Computed values

a-InGaZnO4 model prepared by cooling at 3 K/ps, O vacancy (charge +1; the missing O was bonded to 1 Ga and 2 Zn; nearest metals Ga at 1.5 Å, Zn at 2.0 Å, Zn at 2.0 Å, Ga at 2.9 Å and Ga at 3.0 Å) by LAK on r²SCAN geometries (remark: not checked against measurements; a learned potential made the glass; this form is never the stable one in HSE06) -> standard deviation of the complete electron paramagnetic resonance line shape from hyperfine coupling to indium, gallium and hydrogen nuclei 83.0 mT, standard deviation of the full EPR spectrum due to In, Ga and H hyperfine splittings excluding the largest-contributing nucleus 18.0 mT, unpaired-spin participation ratio relative to the cell size (about 170 atoms) 0.044
amorphous Ga-Zn oxide (Ga:Zn = 1:2), O vacancy holding one H (charge 0; as H on metal; the missing O was bonded to 2 Ga and 1 Zn; nearest metals Zn at 1.9 Å, Ga at 2.0 Å, Ga at 2.0 Å, Zn at 2.5 Å and Ga at 3.3 Å) by LAK on r²SCAN geometries (remark: not checked against measurements; a learned potential made the glass; it may ionize in a larger cell; this form is never the stable one in HSE06) -> standard deviation of the complete electron paramagnetic resonance line shape from hyperfine coupling to indium, gallium and hydrogen nuclei 99.5 mT, standard deviation of the full EPR spectrum due to In, Ga and H hyperfine splittings excluding the largest-contributing nucleus 16.5 mT, unpaired-spin participation ratio relative to the cell size (about 160 atoms) 0.039
amorphous 1:3:2 indium-gallium-zinc oxide, O vacancy holding one H (charge 0; as H on metal; the missing O was bonded to 2 In and 1 Ga; nearest metals In at 1.7 Å, In at 2.0 Å, Ga at 2.2 Å, Zn at 3.4 Å and Zn at 3.5 Å) by HSE06 on r²SCAN geometries (remark: not checked against measurements; a learned potential made the glass; this form is never the stable one in HSE06) -> standard deviation of the complete electron paramagnetic resonance line shape from hyperfine coupling to indium, gallium and hydrogen nuclei 492.1 mT, standard deviation of the full EPR spectrum due to In, Ga and H hyperfine splittings excluding the largest-contributing nucleus 57.5 mT, unpaired-spin participation ratio relative to the cell size (about 170 atoms) 0.032